First-principles data

Compound, Symmetry, Method, Result
C10H14CuN2O6Se, P-1, r2SCAN+rVV10, Bader volume averaged over N sites 12.3 Å³; Bader volume averaged over H sites 4.0 Å³; Bader volume averaged over Cu sites 10.9 Å³; Bader volume averaged over C sites 10.1 Å³; Bader volume averaged over O sites 16.9 Å³; Bader volume averaged over Se sites 17.9 Å³
Fe7Zn, Fm-3m, r²SCAN, Bader volume averaged over Fe sites 12.1 Å³; Bader volume averaged over Zn sites 12.2 Å³
CsPu(PO4)2, P-3, r2SCAN+U, Bader volume averaged over Cs sites 37.8 Å³; Bader volume averaged over Pu sites 14.9 Å³; Bader volume averaged over P sites 3.0 Å³; Bader volume averaged over O sites 17.4 Å³
CoPt, I41/amd, r²SCAN, Bader volume averaged over Co sites 10.1 Å³; Bader volume averaged over Pt sites 16.6 Å³
Zr5CAs3, P6_3/mcm, r²SCAN, Bader volume averaged over Zr sites 14.4 Å³; Bader volume averaged over C sites 13.4 Å³; Bader volume averaged over As sites 23.7 Å³
V4Mo4Cr, I4/mmm, r²SCAN, Bader volume averaged over V sites 11.4 Å³; Bader volume averaged over Mo sites 17.0 Å³; Bader volume averaged over Cr sites 13.8 Å³
In(SH)S, Pmn21, r²SCAN, Bader volume averaged over In sites 15.6 Å³; Bader volume averaged over H sites 4.7 Å³; Bader volume averaged over S sites 26.7 Å³
Y4GeTe3, I4/mmm, r2SCAN+rVV10, Bader volume averaged over Y sites 17.0 Å³; Bader volume averaged over Ge sites 37.6 Å³; Bader volume averaged over Te sites 40.0 Å³
GeSiO4, P3_121, r²SCAN, Bader volume averaged over Ge sites 7.5 Å³; Bader volume averaged over Si sites 2.8 Å³; Bader volume averaged over O sites 17.0 Å³
RbCaCdF6, Imma, r²SCAN, Bader volume averaged over Rb sites 27.1 Å³; Bader volume averaged over Ca sites 12.0 Å³; Bader volume averaged over Cd sites 13.4 Å³; Bader volume averaged over F sites 16.3 Å³
Sr2Ag5Al3, Ibam, r²SCAN, Bader volume averaged over Sr sites 19.4 Å³; Bader volume averaged over Ag sites 27.1 Å³; Bader volume averaged over Al sites 15.2 Å³
SrSi, Cmcm, r²SCAN, Bader volume averaged over Sr sites 21.6 Å³; Bader volume averaged over Si sites 34.1 Å³